Simulation summary

Calculations on a polar o-phase (Pca21) HfO2 (100) film with 6 layers of metal ions and vacuum on both sides (polar axis c, 1×2 cell, bare, 1 Mg for Hf and 1 O vacancy per 51 Å² cell, dopants in the middle layers) with r2SCAN+rVV10 (remark: not checked against measurements; the doped film is only metastable) yield an avg. effective CN of Mg of 4.9, an average bond length d_avg at the Mg site of 2.050 Å, an average Bader charge of Mg of 1.70 e, a closest Mg-to-O-vacancy distance of 2.36 Å and a mean Δ(bond vector) far from dopants of 0.09 Å.